Simulation summary

[rev-vdW-DF2] (NH2 + H)/Si(100)-(2×1) with one pair on every dimer and all pairs oriented alike along the row, band of the bend of SiH bonded to three Si (mixed with the Si-N stretch of NH2 bonded to Si; 7 modes per cell) at the reacting site after the step N-H* + HfCl4 → N-HfCl3* + HCl, A_cell = 1.2 nm² (remark: not checked against measurements; the product may have lower forms; less sure, as it couples to atoms that were held): out-of-plane IR intensity per cell = 7.6 km/mol